First-principles data

Calculations on a C atom (in C12H29HfN3; bonded to H, N and C) of the adsorbed product of the step O-Hf(NEt2)3* + H → O-Hf(NEt2)2(NEtCHMe)* + H2 (earlier: Hf(NEt2)4 binds at O-H and loses NEt2 as HNEt2) on α-cristobalite SiO₂(101) with 4.9 Q³ silanols/nm² (0.61 nm⁻² coverage) with r2SCAN ΔSCF on r2SCAN+rVV10 geometries (remark: its lab check passed, but had no case like this; the product may have lower forms; about the mean of a spin-split line) yield a core-level C 1s binding energy (from the vacuum level of the adsorbate-free surface, calibrated to one measured line) of 289.91 eV.